First-principles data

Task: estimate the r2SCAN result for aluminum nitride (+1.6% uniaxial strain along [0001]).
Answer: hole effective mass (harmonic mean over directions) 0.784 mₑ, ΔE vs. the undeformed cell 2.801 meV per atom and tension-positive uniaxial stress 5.709 GPa

Q: What does r2SCAN+rVV10 give for ScBN2 [Pmm2]?
A: The hole effective mass (harmonic mean over directions) is 1.199 mₑ.

Q: What does PBEsol give for Cs2Tl2I3Cl3 [R3m] (+0.5% biaxial strain in the (0001) plane)?
A: The hole effective mass (harmonic mean over directions) is 0.667 mₑ, the ΔE vs. the undeformed cell is 0.084 meV per atom and the half-trace of the in-plane stress tensor (compression negative) is 0.108 GPa.

Q: What does GFN1-xTB (tight binding) give for h-boron nitride [P6_3/mmc] (+1.5% biaxial strain in the (0001) plane) (remark: doubtful)?
A: The hole effective mass (harmonic mean over directions) is 1.286 mₑ.

Task: estimate the r2SCAN result for TiSnSr2O6 [Pmm2] (remark: doubtful).
Answer: hole effective mass (harmonic mean over directions) 1.143 mₑ

Q: What does rSCAN give for CdLi6Cl8 [Fm-3m] (remark: doubtful)?
A: The hole effective mass (harmonic mean over directions) is 1.287 mₑ.

Q: What does LDA give for GaInSc2N4 [Pmm2] (-0.5% biaxial strain in the (001) plane) (remark: doubtful)?
A: The hole effective mass (harmonic mean over directions) is 0.592 mₑ.

Q: What does LDA give for WMoS2Se2 [Cm] (+1.5% biaxial strain in the (100) plane)?
A: The hole effective mass (harmonic mean over directions) is 0.713 mₑ.

Task: estimate the PBEsol result for CdY2Se4 [P3m1].
Answer: hole effective mass (harmonic mean over directions) 1.562 mₑ

Q: What does LDA give for Hf2GeSiO8 [I-4] (remark: doubtful)?
A: The hole effective mass (harmonic mean over directions) is 1.391 mₑ.

Task: estimate the PBE result for Al4P3As [Amm2].
Answer: hole effective mass (harmonic mean over directions) 0.307 mₑ, GH 45.12 GPa, VRH-averaged elastic modulus E 113.6 GPa, Voigt-Reuss-Hill Poisson ratio ν_VRH 0.259 and calculated Vickers hardness (empirical relation) 6.813 GPa

Task: estimate the LDA result for ZrCoAs [F-43m].
Answer: hole effective mass (harmonic mean over directions) 1.175 mₑ, GH 94.63 GPa, VRH-averaged elastic modulus E 241.4 GPa, elastic constant C11 319.6 GPa and elastic constant C12 108.9 GPa